When the reaction Ta(HF)N* → TaN* + HF* on N-terminated ε-TaN(10-11) is calculated with rev-vdW-DF2 (remark: a reactant or product has no intact minimum), the Ta-F distance in the transition state (breaking bond) is 3.22 Å, the magnitude of the transition state's imaginary frequency (rigid slab) is 98 cm-1, the net Bader charge on the adsorbate in the transition state is -0.17 e and the zero-point correction to the forward barrier is 0.01 eV.